Formula, Case, Method, Remark, Result
amorphous HfO2 surface bearing 6.7 OH groups per nm², "tetrakis(tert-butoxo)hafnium adsorbed on a full inhibitor layer of butylphosphonic acid (bound by BuPO3H2 + OH* → PC4H10O3* + H2O; 3.3 per nm²), 1.19 nm² periodic slab model", transition-state theory on r2SCAN+rVV10, not checked against measurements; crowded by its periodic images; one patch of a glass that a learned potential made; with estimated vibrations, "Ea(molecular desorption, 250 °C) in the Arrhenius rate law 0.89 eV; log10(A_des / s⁻¹) for molecular desorption at 250 °C 20.8; log10 of the first-order rate constant for molecular desorption in s⁻¹ at 150 °C 10.2; log10 of the first-order rate constant for molecular desorption in s⁻¹ at 250 °C 12.2"
the aqueous cleavage of the Si-O bond of Si(CH3)3-OSiH3 (a cluster model of a low-k organosilicate) by F⁻ with NH4⁺, "3 further explicit waters, etchant at 1 mol/L, its parts already together, associative path", PBE0-D3(BJ)/SMD//B3LYP-D4, this method missed its lab check; the change with temperature is unreliable, common logarithm of the transition-state theory (TST) rate per bond per second with 1 molar pre-associated etchant at 80 °C -1.6
amorphous In-Zn oxide (In:Zn = 1:3), "O atom (neighbours Zn at 2.02 Å (which has 4 O), Zn at 2.03 Å (4 O), Zn at 2.08 Å (4 O), In at 2.17 Å (6 O)), defect-free, quenched sample 4, 1 eV broadening, energy scale calibrated to ZnO's measured peak", LAK with a full core hole on r2SCAN geometries, not checked against measurements; a learned potential made the glass, O K-edge XAS peak cross-section (1st of 3 peaks) 1.40 Mb; peak absorption cross section at the oxygen K edge (2nd peak out of 3) 0.61 Mb; O K-edge NEXAFS cross section at the 3rd of 3 maxima 0.42 Mb
SiClCH3(a) → SiCH3(a) + Cl(a) step on the C49-TiSi2(021) slab terminated by Si (bulk cell with a < c < b), -, rev-vdW-DF2, not checked against measurements, reaction energy at infinite separation of the adsorbed species -0.65 eV